DFT results

r²SCANh predicts that BeClF [Cmc2_1] has a net magnetization of 0.0 Bohr magnetons per atom. r2SCAN predicts that Ni2RbN [Fd-3m] has a net magnetization of 0.5 Bohr magnetons per atom. HSEsol predicts that strontium hydride [Fm-3m] has a net magnetization of 0.0 Bohr magnetons per atom. r²SCAN+rVV10 predicts that LaNaSb2 [P6_3/mmc] has a net magnetization of 0.0 Bohr magnetons per atom. r²SCAN+U gives V2LaRbO6 [P4/mmm] a net magnetization of 0.0 Bohr magnetons per atom. PBE gives Hf5Fe2O13 [Cm] a net magnetization of 0.0 Bohr magnetons per atom. r2SCAN gives MoVInO7 [R3] a net magnetization of 0.0 Bohr magnetons per atom. PBE gives CrAsS8 [P1] a net magnetization of 0.0 Bohr magnetons per atom. r²SCAN+U+rVV10 gives CrLiPO4 [Fdd2] a net magnetization of 0.0 Bohr magnetons per atom. r²SCAN+rVV10 predicts that BeOsV2P2 [P-4m2] has a net magnetization of 0.0 Bohr magnetons per atom. r2SCAN gives Co2Th3Si7 [Cmmm] a net magnetization of 0.0 Bohr magnetons per atom. r²SCAN+rVV10 predicts that CaHfO2(OH)2 [Fdd2] has a net magnetization of 0.0 Bohr magnetons per atom. r²SCANh gives NbPrBa2O6 [P2_1/c] (remark: 4f moments left out) a net magnetization of 0.0 Bohr magnetons per atom. r2SCAN predicts that Sn5Co6Y3 [Immm] has a net magnetization of 0.0 Bohr magnetons per atom. PBE gives Ru2EuSi2 [I4/mmm] a net magnetization of 1.4 Bohr magnetons per atom. r2SCAN gives Ni2CaSi2 [P4/nmm] a net magnetization of 0.0 Bohr magnetons per atom. r2SCAN gives Ti2CeSi2C [P4/mmm] a net magnetization of 0.0 Bohr magnetons per atom. r2SCAN predicts that lithium nitride hydride [I4_1/a] has a net magnetization of 0.0 Bohr magnetons per atom. PBE gives NaYF4 [Pmn21] a net magnetization of 0.0 Bohr magnetons per atom. r2SCAN gives GeWO4 [I4_1/a] a net magnetization of 0.0 Bohr magnetons per atom. r2SCAN predicts that Ru2NaRb3O8 [P-3m1] has a net magnetization of 0.0 Bohr magnetons per atom. r2SCAN gives Cd5Rh4Gd [P4/m] a net magnetization of 0.7 Bohr magnetons per atom. r²SCAN+rVV10 predicts that CuClF [Pmmn] (remark: the magnetic order is undecided) has a net magnetization of 0.0 Bohr magnetons per atom. PBE predicts that CsCr5Te2S6 [C2/m] has a net magnetization of 0.0 Bohr magnetons per atom.